Calculations on rock salt zirconium carbide (based on the r2SCAN crystal structure) with LAK yield a computed band gap of 0.00 eV.
Calculations on Ba2SmInTe5 (Cmc2_1) with RPBE (remark: 4f levels left out) yield a computed band gap of 0.81 eV.